DFT results

With r2SCAN on r2SCAN+rVV10 geometries, we obtain for an isolated slab with 2 metal-atom layers built from bulk ferroelectric Pca21 ZrO2 in the (001) orientation (polar axis along c, 2 H2O adsorbed on each surface per 27 Å² cell) (remark: not checked against measurements; includes the effect of the field from its faces' net charge; it may have no barrier to the lower form; only metastable) an excess energy per surface area (mean of both faces, relative to the crystal and free H2O at 0 K) of -0.115 J/m² and an energy relative to the bulk monoclinic (P21/c) phase and free H2O at 0 K of -45.5 meV per cation.